Calculated properties

Task: estimate the hybrid DFT (HSE06) result for V₂O₂IBr₃ [P1, No. 1].
Answer: calculated electronic band gap 1.5 eV

Q: What does LAK give for SrMg₂Sn₂ [I4/mmm, No. 139] (+2.4% strain along the [110] axis, no transverse cell relaxation)?
A: The average DOS within approximately ±0.2 eV of the Fermi level is 0.285 states/eV per atom, the strain-induced change in total energy is 2.791 meV per atom and the uniaxial stress σ (positive in tension) is 1.341 GPa.